Simulation summary

Compound	Symmetry	System	Method	Remark	top zone-centre optical mode [cm⁻¹]
Fe₇InAl₄	No. 164	-	MACE-MPA-0 (machine-learned potential)	without LO-TO splitting	315
NaScS2	R-3m	-1.5% uniaxial strain along [11-20]	DFT (PBEsol)	without LO-TO splitting	345
Rb₂AuCuSe₂	No. 12	-	PET-OMAD-S+D3(BJ) (machine-learned potential)	without LO-TO splitting	320
Mo2WGe2	P4/mbm	-	PET-OMat-S (machine-learned potential)	without LO-TO splitting	292
YbSe	Pm-3m	on the lattice of PuSe	r2SCAN meta-GGA	without LO-TO splitting	71
Mg₄RhAu	No. 65	-	PET-OMat-S (machine-learned potential)	without LO-TO splitting	297
La₄Zn₂In	No. 166	-	PET-MAD-S 1.6 (machine-learned potential)	without LO-TO splitting	138
VGa₁₂	No. 204	-	PET-OMat-S (machine-learned potential)	without LO-TO splitting	186